Simulation summary

Ca₂In in P6̄2m, in the unit cell of Sr₂In / HSE06 hybrid DFT / elastic modulus C33 15.72 GPa / elastic modulus C44 14.52 GPa / Poisson's ratio νH in the Hill approximation 0.136 / longitudinal sound velocity vl (polycrystalline) 3.128 km s⁻¹ / shear sound speed (polycrystalline) 2.031 km s⁻¹ / ΘD (elastic) 192.6 K
C₂N₂O₂Se in Pnma, at a pressure of 1 GPa / rVV10 / me* 1.88 m0
CsAgS₃ in C2/c / r2SCAN meta-GGA / formation enthalpy -0.56 eV/atom
LuAu₂ in P6/mmm / DFT (PBEsol) / formation enthalpy -0.71 eV/atom
CaLi in Pm3̄m / WC+SOC / DOS within ~0.2 eV of EF 0.928 states/eV per atom / average electron speed at the Fermi level 5.418 10⁵ m/s
Sn₂O₃H₂ in R3̄ / rev-vdW-DF2 / mean atomic volume 13.3 Å3/atom
HfWZr2Si4 in Pmm2, on the lattice of HfWTi2Si4 / r2SCAN meta-GGA / calculated energy gap 0.00 eV
Al₃B₃N₄P₂ in P3m1 / LAK (remark: doubtful: it includes the strain energy of another functional's geometry) / formation enthalpy -0.58 eV/atom
TaSn₃S₂Se₆ in P3m1 / r²SCAN+rVV10 / DOS within ~0.4 eV of EF 0.210 states/eV per atom
HgSiSbAs in I2₁2₁2₁ / PET-MAD-S 1.6 (machine-learned potential) / bulk modulus K 58 GPa
Nb5W2 in R-3m / r2SCAN meta-GGA / density ρ 11.41 g/cm³ / mean nearest-neighbour distance 2.770 Å / cell parameter a 4.614 Å / unit-cell parameter c 19.71 Å / ⟨d⟩ from the W site to its 8 NNs 2.802 Å
VMnIrNi in Pmmm / r2SCAN meta-GGA (remark: doubtful) / calculated energy gap 0.00 eV
VWHf₂C₄ in R3̄m / LDA (VWN) / DOS within ~0.2 eV of EF 0.377 states/eV per atom
NbRu₄Ge₃ in Pmmm / DFT (PBEsol) / formation enthalpy -0.29 eV/atom
Nb₄Ga₃Al in Pmm2 / r2SCAN meta-GGA / formation enthalpy -0.40 eV/atom
Mn₆CN₂ in P3̄1m / HSE06 hybrid DFT (remark: doubtful) / mean atomic volume 13.2 Å3/atom
Y₂Ag₂Cd₃ in C2/m / r2SCAN meta-GGA / DOS within ~0.2 eV of EF 0.594 states/eV per atom
C₂N₄O₄S₃ in C2/c / r²SCAN+D3(BJ) / formation enthalpy 0.17 eV/atom
ScAuPd in P4/mmm / DFT (PBEsol) / softest optical mode frequency at q = 0 (negative if unstable) 70.56 cm^-1
Sc₄PdPtAl₂ in Pmm2, in the unit cell of Y₄PdPtAl₂ / r2SCAN meta-GGA / mean nearest-neighbour distance 2.803 Å / ⟨d⟩ from the Sc site to its 7 NNs 3.054 Å
Ti₃Mo₃CN₅ in P3m1 / HSE06 hybrid DFT / calculated energy gap 0.00 eV
TiCr₂Pt₉ in P4/mmm / HSE06 hybrid DFT / formation enthalpy -0.60 eV/atom
niobium(V) fluoride (NbF₅) in P4/n, at a pressure of 6 GPa / LAK / calculated direct band gap 5.628 eV
Ba2AgCu4Sb3 in P-4m2 / HSE06 hybrid DFT (remark: doubtful) / DOS within ~0.2 eV of EF 0.201 states/eV per atom
MgVO3 in Cmcm / DFT (PBEsol) / highest spin magnetic moment among all atomic sites 0.992 μ_B / median optical transition energy 6.499 eV
PdS6Br2 in P-1, -0.5% uniaxial strain along [001] / rev-vdW-DF2 / mean atomic volume 23.4 Å3/atom
Na₂AgAuTe₂ in Ama2 / AM05 (remark: doubtful: it includes the strain energy of another functional's geometry) / relative energy E_rel (reference: P6̄m2 ordering) 4.657 meV atom⁻¹
CdSnAsSb in Cc, -1% uniaxial strain along [001] / r2SCAN meta-GGA / mean atomic volume 31.4 Å3/atom
In₂SbAs in P6̄m2 / SevenNet-l3i5 (machine-learned potential) / mean atomic volume 26.9 Å3/atom
NbSi₄C₅ in R3m / MACE-MPA-0 (machine-learned potential) / elastic modulus C44 78.14 GPa / Poisson's ratio νH in the Hill approximation 0.261 / longitudinal sound velocity vl (polycrystalline) 9.017 km s⁻¹ / shear sound speed (polycrystalline) 5.128 km s⁻¹ / ΘD (elastic) 755.5 K
Ca₂Ir₄ZnSi₃ in P4̄m2 / HSE06 hybrid DFT / elastic modulus C33 230.5 GPa / elastic modulus C44 50.18 GPa / Poisson's ratio νH in the Hill approximation 0.336 / longitudinal sound velocity vl (polycrystalline) 4.954 km s⁻¹ / shear sound speed (polycrystalline) 2.460 km s⁻¹ / ΘD (elastic) 320.7 K
IrNi₃Cu₄ in Cmm2 / r²SCAN+rVV10 / DOS within ~0.2 eV of EF 0.784 states/eV per atom / spin polarization near EF -47.97 % / highest spin magnetic moment among all atomic sites 0.612 μ_B